Calculations on the reaction SiH3(NSi2H6) → SiH2(NSi2H6)* + H* at a full inhibitor layer of aniline (bound by aniline → C6H6N* + ½ H2; 4.5 per nm²) on bare TiN(100) (1.78 nm² cell, gas at 10 Pa) with transition-state theory on rev-vdW-DF2//r2SCAN+rVV10 (remark: not checked against measurements; with estimated vibrations) yield a log10 of the reverse rate constant in s⁻¹ at 250 °C of 12.9 and a log10 of the reaction probability at 250 °C of -22.8.
With RPBE//r2SCAN+rVV10, we obtain for the reaction Mn(EtCp)2 → C14H17Mn* + H* (by C-H scission; Mn(EtCp)2 = bis(ethylcyclopentadienyl)manganese) on clean copper (111) surface (0.88 nm² cell) (remark: r2SCAN+rVV10 missed its lab check on barriers; crowded by its periodic images; the gas's spin state is unsure) a saddle-point energy relative to the isolated reactants of 0.88 eV.
Calculations on the reaction Hf(OiPr)4 → Hf(OiPr)3* + OiPr* (Hf(OiPr)4 = tetraisopropoxohafnium) on a-HfO<sub>2</sub> slab with 6.7 surface OH per nm² (2.39 nm² cell, gas at 10 Pa) with transition-state theory on rev-vdW-DF2//r2SCAN+rVV10 (remark: this method missed its lab check on sticking probabilities; one patch of a glass that a learned potential made; other bonds change too; the saddle may be that of another motion; with estimated vibrations) yield a base-10 logarithm of the unimolecular rate constant from the adsorbed state in s⁻¹ at 250 °C of -2.1.
With transition-state theory on optB88-vdW//r2SCAN+rVV10, we obtain for Mo(C6H6)2 adsorbed on a full inhibitor layer of butanethiol (bound by BuSH → C4H9S* + ½ H2; 6.1 per nm²), less one molecule per cell, on clean tungsten (110) surface (1.48 nm² cell) (remark: not checked against measurements; a structure isn't fully relaxed; the reference layer relaxed to a lower form; with estimated vibrations) an Arrhenius E<sub>des</sub> for intact molecular desorption at 250 °C of 0.54 eV, a log10 of the rate constant for non-dissociative desorption in s⁻¹ at 150 °C of 9.9, a log10 of the rate constant for non-dissociative desorption in s⁻¹ at 250 °C of 11.2 and a log10 of the rate constant for non-dissociative desorption in s⁻¹ at 350 °C of 12.0.
With transition-state theory on HSE06-D3(BJ)//r2SCAN+rVV10, we obtain for the reaction Ru(tmm)(CO)3 → Ru(tmm)(CO)2* + CO (Ru(tmm)(CO)3 = tricarbonyl(trimethylenemethane)ruthenium) at a full inhibitor layer of (dimethylamino)trimethylsilane (bound by SiMe3(NMe2) + H* → SiC3H9* + C2H7N; 2.5 per nm²) on (101) surface of α-cristobalite SiO<sub>2</sub> with 4.9 single Si-OH groups per nm² (1.63 nm² cell, gas at 10 Pa) (remark: not checked against measurements; with estimated vibrations) an Arrhenius activation energy of the reaction from the adsorbed state at 250 °C of 2.68 eV, a base-10 logarithm of the unimolecular rate constant from the adsorbed state in s⁻¹ at 250 °C of -12.1, a log10 of the reverse rate constant in s⁻¹ at 250 °C of 8.2 and a log10 of the reaction probability at 250 °C of -25.8.
Calculations on the reaction [C3H3N2]* + HfCl4 → Cl* + [C3H3N2]HfCl3* at a full inhibitor layer of imidazole (bound by imidazole → C3H3N2* + ½ H2; 4.4 per nm²) on clean ruthenium (0001) surface (1.57 nm² cell) with r2SCAN+rVV10 (remark: not checked against measurements) yield a reaction energy before product desorption, relative to the separated reactants of -1.48 eV.
With transition-state theory on ωB97M-V//r2SCAN+rVV10, we obtain for trimethoxy(propyl)silane adsorbed on β-Si<sub>3</sub>N<sub>4</sub>(0001) with mixed OH/NH termination (6.0 and 6.0 groups per nm², respectively) (1.50 nm² cell) (remark: not checked against measurements; the slab has a lower form) an Arrhenius E<sub>des</sub> for intact molecular desorption at 250 °C of 1.02 eV, a log10 of the rate constant for non-dissociative desorption in s⁻¹ at 150 °C of 7.2, a log10 of the rate constant for non-dissociative desorption in s⁻¹ at 250 °C of 9.6, a log10 of the rate constant for non-dissociative desorption in s⁻¹ at 350 °C of 11.2 and a log10 of the rate constant for non-dissociative desorption in s⁻¹ at 450 °C of 12.3.